1. HfCu in P4/nmm: optB86b-vdW heat of formation -0.17 eV atom⁻¹
2. Hf3AlO in Cmcm: r²SCAN heat of formation -1.31 eV atom⁻¹